ωB97M-V//ωB97X-D3(BJ) predicts that the gas-phase dissociative ionization e⁻ + ZnH(SMe) → ZnH + SMe⁺ (rearranged) + 2 e⁻ (remark: not checked against measurements) has a thermochemical threshold energy at 0 K of 11.21 eV.
HSE06-D3(BJ)//r2SCAN+rVV10 predicts that the etch step (*N)2(*NH)SiH + HF(g) + HF(g) → (*N)2(*NH)SiF + HF(g) + H2(g) (HF replacing H, with a second HF as the proton's relay) on β-Si$_{3}$N$_{4}$(0001) with 6.0 Si-H and 6.0 NH per nm² (supercell cross-section 1.50 nm²) has a lowest unoccupied level of the slab (after the step, with any gaseous product gone, relative to vacuum) of -0.93 eV.
PBEsol ΔSCF on r2SCAN+rVV10 geometries gives a C atom (in a molecule with no bond to the surface; bonded to O and 2 C; one of 2 alike) of intact adsorbed acetylacetone (enol) on amorphous SiO$_{2}$ surface with OH at an areal density of 4.1 nm⁻² (adsorbed at an areal density of 0.69/nm²) (remark: not checked against measurements; one small patch, and a learned potential made the glass; the surface is metastable, as it has a lower form) a core-level C 1s binding-energy shift (relative to C bonded to O and 2 C in gaseous Hacac, C-O 1.25 Å, C-C 1.43 to 1.50 Å) of 0.00 eV.
optB88-vdW on rev-vdW-DF2 geometries gives an ordered monolayer of the thiol C6H5F9S (R-SH → RS* + ½ H2, R = 1H,1H,2H,2H-perfluorohexyl) on clean Rh(111) (1-molecule cell, 2.68 molecules/nm²) (remark: this kind of calculation missed its lab check; such changes were mostly too negative; noisy by about 0.05 eV) a change in work function on coating of -0.27 eV.
rev-vdW-DF2 with spin-orbit coupling gives a bilayer of GaSe-type GaInS2 (S-In-Ga-S from the bottom) on GaSe-type GaInS2 (S-Ga-In-S from the bottom) in AbbA BaaB stacking (sites lettered from the bottom, anions in capitals) (remark: not checked against measurements) a valence band maximum relative to the vacuum above (at 0.21 of the way from Γ to K) of -6.093 eV, a share of the valence band maximum on layer 1 from the bottom of 50 %, a share of the valence band maximum on layer 2 from the bottom of 50 %, a conduction band minimum relative to the vacuum above (at Γ) of -4.678 eV, a share of the conduction band minimum on layer 1 from the bottom of 50 % and a share of the conduction band minimum on layer 2 from the bottom of 50 %.
PBEsol (partly with r2SCAN force constants) + T-matrix and Boltzmann transport predicts that a Ga dopant on a Sn site (Ga$_{Sn}$) in tetragonal rutile SnO$_{2}$ (charge state +1, free-carrier scattering neglected, defect concentration 1 × 10²⁰ cm⁻³) (remark: the same calculation in r2SCAN missed its lab check on dopants that give free carriers; the defect's scattering is probably a little low) has a mean phonon-defect scattering rate from the force-constant change alone (1.5 THz) of 3.3 ns⁻¹, a mean phonon-defect scattering rate from the force-constant change alone (2 THz) of 16 ns⁻¹, a mean phonon-defect scattering rate from the force-constant change alone (3 THz) of 85 ns⁻¹, a mean phonon-defect scattering rate from the force-constant change alone (4 THz) of 78 ns⁻¹, a mean phonon-defect scattering rate from the force-constant change alone (6 THz) of 90 ns⁻¹ and a mean phonon-defect scattering rate from the force-constant change alone (8 THz) of 110 ns⁻¹.
DFT-r2SCAN gives a Zn atom (bonded to 4 O; 2.34 Å from the defect) at an O vacancy holding two H (charge +2; as one H on metal and a hydroxyl; the missing O was bonded to 1 In and 3 Zn; nearest metals In at 1.9 Å, Zn at 2.2 Å, Zn at 2.2 Å, Zn at 2.3 Å and In at 3.3 Å) in amorphous In-Zn oxide (In:Zn = 1:3) (remark: not checked against measurements; a learned potential made the glass; without the cell's charged background, about 0.2 eV higher per unit of positive charge; with the core hole its sign may differ) an initial-state Zn 1s binding-energy shift (relative to its element's mean in the defect-free film) of -0.06 eV and an initial-state Zn 1s binding-energy shift (relative to the same atom without the defect) of 0.14 eV.
DFT-r2SCAN predicts that the Li-Mn pair (Li$_{Ga}$–Mn$_{Ga}$) in GaN (charge -2, Cs symmetry, local vibrational mode: the 3rd highest of 8, in a phonon gap) (remark: its lab check passed, but had no case like this) has a harmonic wavenumber of 514 cm-1.
DFT-r2SCAN predicts that the N-Sc pair (N$_{O}$–Sc$_{Hf}$) in HfZrO$_{4}$ in No. 7 (polar orthorhombic phase, Hf and Zr in alternate (001) planes, charge +1, at a 3-fold site of O, C1 symmetry, atom: the defect's N, with 1 O, 1 Sc and 1 Zr as neighbours) has an on-site force constant (stiffest axis, with all other atoms held) of 27.9 eV/Å², an on-site force constant (middle axis, with all other atoms held) of 19.8 eV/Å² and an on-site force constant (softest axis, with all other atoms held) of 5.58 eV/Å².
B3LYP-D4/C-PCM predicts that the transition state of the first step in aqueous-phase Si-Ge cleavage of the SiGe model compound Si(OH)$_{3}$-Ge(SiH$_{3}$)$_{3}$ by H2O (3 further explicit waters, in pure water, associative path; at this point: Si-O forms) has a Si-Ge distance (bond to the leaving group) of 2.387 Å, a magnitude of the imaginary frequency of 121 cm-1, a Si-O distance (forming bond) of 2.308 Å and an angle between the forming bond and the bond to the leaving group of 83 degrees.
HSE06 on r2SCAN geometries gives an In atom (bonded to 4 O at 2.04 to 2.17 Å) in a-InGaZnO (In:Ga:Zn = 2:3:1) (melt-quench model no. 3, without defects) (remark: such values missed their lab check, which had only other elements; a learned potential made the glass) a quadrupole coupling C_Q of ¹¹⁵In of -381 MHz.
DFT-r2SCAN predicts that the antipolar Pbca phase of ZrO$_{2}$ with Ga and V substituted on 3.12% and 3.12% of the cation sites, respectively (unstressed, disorder represented by a single Zr$_{30}$GaVO$_{64}$ quasirandom cell) (remark: not checked against measurements) has an energy relative to the polar Pca21 phase of 8.4 meV per formula unit.